{"compound": "β-Si3N4", "system": "neutral vacancy on the Si sublattice, calculated in a cell of 28 atoms", "method": "PBEsol", "remark": "doubtful: the moment doesn't fit the electron count, so bands are partly filled on this k-mesh", "net spin moment of the cell [μB]": 3.788, "largest spin moment on one atom [μB]": 0.648}
{"compound": "SbSeI", "space_group": "Pnma", "system": "substitutional S on the Se site, 1 of 8 replaced", "method": "PBE+D3(BJ)", "lattice constant a [Å]": 8.600, "lattice constant b [Å]": 4.104, "lattice constant c [Å]": 10.39, "mean distance from the doped site to its 3 nearest neighbours [Å]": 2.634, "change in volume per atom [%]": -0.714}
{"compound": "ordered In0.5Ga0.5Sb", "space_group": "P3m1", "system": "(11-20) slab, 8.9 Å thick", "method": "PBE", "theoretical band gap [eV]": 0.93, "experimental value": "bulk In0.5Ga0.5Sb (alloy, F-43m): band gap 0.43 eV"}
{"compound": "Fe2CoNiB4", "space_group": "Pm", "system": "neutral Co vacancy, 32-atom cell", "method": "PBE", "density of states within about 0.4 eV of the Fermi level [states/eV per atom]": 0.569, "spin polarisation near the Fermi level [%]": -33.75, "net spin moment of the cell [μB]": 5.001, "largest spin moment on one atom [μB]": 0.871}
{"compound": "ZrTiSi4", "space_group": "F222", "system": "(110) surface, 8.6 Å film", "method": "PBEsol", "work function [eV]": 4.03}
{"compound": "W2Mo2S5Se3", "space_group": "P3m1", "system": "neutral W vacancy (site 1 of 2), 36-atom cell", "method": "r2SCAN+D3(BJ)", "mean outward shift of the defect site's first shell of neighbours [Å]": 0.080, "largest shift of a host atom [Å]": 0.154}
{"compound": "MnMgN2", "space_group": "I-42d", "system": "(110) slab, 6.4 Å thick", "method": "PBEsol", "remark": "doubtful", "mean distance to the nearest neighbour [Å]": 1.791, "distance between the film's outermost nuclei [Å]": 5.109, "shortest distance between two atoms [Å]": 1.643}
{"compound": "FeCuOSe", "space_group": "P3m1", "system": "(11-20) slab, 5.2 Å thick", "method": "PBE", "remark": "not the ground state", "surface energy [J/m²]": 0.07}